Simulation summary

compound & space group & theory & remark & r2SCAN+U anisotropy ratio (max/min) of the lattice thermal conductivity at 300 K & smallest principal value of the r2SCAN+U lattice thermal conductivity tensor at 300 K [W/m-K] & directionally averaged κL at 300 K (BTE, r2SCAN+U) [W/m-K] \\
\hline
BaGd2NiO5 (barium gadolinium nickel oxide) & Immm & Boltzmann equation in r2SCAN+U & without scattering by spins & 1.63 & 2.30 & 2.98 \\
CuZn2V2O8 (copper zinc vanadium oxide) & P-1 & Boltzmann equation in r2SCAN+U & without scattering by spins & 1.93 & 3.88 & 5.78 \\
Cu2NiSiO5 & C2/m & Boltzmann equation in r2SCAN+U & without scattering by spins & 2.5 & 4.40 & 7.07 \\
Mg30CoAlO32 & P4/mmm & Boltzmann equation in r2SCAN+U & without scattering by spins & 1.02 & 25.05 & 25.23 \\